With DFT (r2SCAN), we obtain for PrRe4Si2(001) (Cmmm, no. 65) (terminated by a half-occupied layer of PrRe2, with Re2Si2 beneath) a mean in-plane tensile surface stress of 1.8 N/m.
With r2SCAN+rVV10, we obtain for HgCdTe2(001) (P-4m2, no. 115) (terminated by a half-occupied layer of Hg, with Te beneath) a mean in-plane tensile surface stress of 0.2 N/m.
With DFT (r2SCAN), we obtain for LaSnO(100) (P4/nmm, no. 129) (terminated by a half-occupied layer of LaSnO, with LaSnO beneath) a mean in-plane tensile surface stress of -0.7 N/m.
With DFT (r2SCAN), we obtain for TbAl4(011) (Imma, no. 74) (terminated by a half-occupied layer of Al, with Tb beneath) a mean in-plane tensile surface stress of 0.2 N/m.
Calculations on TaNb2B4(011) (Immm, no. 71) (terminated by a half-occupied layer of Ta, with Nb beneath) with DFT (r2SCAN) yield a mean in-plane tensile surface stress of 3.5 N/m.
Calculations on the (10-1) surface of Ca3NiAg (P21/m) (ending in CaAg over Ca) with DFT (r2SCAN) yield a mean in-plane tensile surface stress of -0.1 N/m.
With r2SCAN+U+rVV10, we obtain for the (20-1) surface of V2O3(OH)2 (C2/m) (ending in half a plane of O over H) a mean in-plane tensile surface stress of 2.0 N/m.
With DFT (r2SCAN), we obtain for Sr2WO5(001) (C2/c, no. 15) (terminated by a half-occupied layer of O, with Sr beneath) a mean in-plane tensile surface stress of 1.8 N/m.
With DFT (r2SCAN), we obtain for ScHf2Zr3N6(131) (C2/m, no. 12) (ScHf2Zr3N6-terminated, with ScHf2Zr3N6 beneath) a mean in-plane tensile surface stress of 3.8 N/m.
With DFT (r2SCAN), we obtain for YSc3O(10-1) (P2_1/c, no. 14) (YSc2O-terminated, with Sc beneath) a mean in-plane tensile surface stress of 1.6 N/m.
Calculations on Ge2AsS2(401) (C2/m, no. 12) (S-terminated, with Ge, S, As, Ge, S and Ge beneath) with r2SCAN+rVV10 yield a mean in-plane tensile surface stress of -0.2 N/m.
With DFT (r2SCAN), we obtain for Ba2InSn(100) (P2_1/m, no. 11) (In-terminated, with Ba beneath) a mean in-plane tensile surface stress of 0.0 N/m.
Calculations on corundum-type Mg4Ta2O9(0001) (Mg-terminated, with 3 O beneath) with DFT (r2SCAN) yield a mean in-plane tensile surface stress of -3.1 N/m.
Calculations on SmRu2B2(001) (Fddd, no. 70) (Ru-terminated, with SmB2 beneath) with DFT (r2SCAN) yield a mean in-plane tensile surface stress of 0.8 N/m.
Calculations on the (100) surface of PuSi (Pnma) (ending in Pu over Si) with DFT (r2SCAN) yield a mean in-plane tensile surface stress of 0.9 N/m.
With DFT (r2SCAN), we obtain for MgIr2O6(110) (P4_2/mnm, no. 136) (terminated by 2 O, with O beneath) a mean in-plane tensile surface stress of 1.1 N/m.
Calculations on Rb2Ag(SCN)3(010) (P2_1/c, no. 14) (Rb-terminated, with N beneath) with DFT (r2SCAN) yield a mean in-plane tensile surface stress of -0.1 N/m.
Calculations on Ni3B(001) (Pnma, no. 62) (B-terminated, with Ni beneath) with DFT (r2SCAN) yield a mean in-plane tensile surface stress of 1.5 N/m.
With DFT (r2SCAN), we obtain for La2Y3Pd2(001) (C2/m, no. 12) (Y-terminated, with Pd beneath) a mean in-plane tensile surface stress of 0.4 N/m.
Calculations on the (112) surface of LaAgIn5 (P4/mmm) (ending in 2 In over LaAgIn) with DFT (r2SCAN) yield a mean in-plane tensile surface stress of 1.6 N/m.
With DFT (r2SCAN), we obtain for LaMnCuGe2(001) (I-4m2, no. 119) (terminated by a half-occupied layer of La, with Ge beneath) a mean in-plane tensile surface stress of 0.9 N/m.
With r2SCAN+rVV10, we obtain for the (001) surface of AgCd2AlSe4 (I-42m) (ending in half a plane of Cd over 2 Se) a mean in-plane tensile surface stress of 0.2 N/m.
With DFT (r2SCAN), we obtain for Bi2PdO4(110) (P4/ncc, no. 130) (terminated by a half-occupied layer of Bi, with 2 O beneath) a mean in-plane tensile surface stress of 0.1 N/m.
Calculations on Sr2Pd2Ge(010) (Fdd2, no. 43) (terminated by a half-occupied layer of Ge, with Sr beneath) with DFT (r2SCAN) yield a mean in-plane tensile surface stress of 1.3 N/m.
Calculations on Sc3Pt2Au(100) (P4/mmm, no. 123) (terminated by a half-occupied layer of Pt2Au, with 3 Sc beneath) with DFT (r2SCAN) yield a mean in-plane tensile surface stress of 1.3 N/m.
With DFT (r2SCAN), we obtain for the (10-10) surface of BiTiSbO6 (P-31c) (ending in half a plane of Bi2O4 over TiSb) a mean in-plane tensile surface stress of -0.2 N/m.
With DFT (r2SCAN), we obtain for LaTi2Ir2(101) (I4/mmm, no. 139) (terminated by a half-occupied layer of La, with Ti beneath) a mean in-plane tensile surface stress of 1.8 N/m.
Calculations on β-CuNb2O6(001) (O-terminated, with O and O beneath) with DFT (r2SCAN) yield a mean in-plane tensile surface stress of 1.6 N/m.
With DFT (r2SCAN), we obtain for AgCu2SbSe4(101) (I-42m, no. 121) (terminated by a half-occupied layer of Ag, with Se beneath) a mean in-plane tensile surface stress of -0.4 N/m.
With DFT (r2SCAN), we obtain for fluorite-type AuGa2(100) (terminated by a half-occupied layer of Au, with 2 Ga beneath) a mean in-plane tensile surface stress of 0.2 N/m.
Calculations on the (001) surface of Ba2AgAu4Sb3 (P-4m2) (ending in half a plane of Au over Sb) with r2SCAN+rVV10 yield a mean in-plane tensile surface stress of -0.6 N/m.
Calculations on FeGa5(001) (I4/mcm, no. 140) (terminated by a half-occupied layer of Ga, with 2 Ga beneath) with DFT (r2SCAN) yield a mean in-plane tensile surface stress of 1.0 N/m.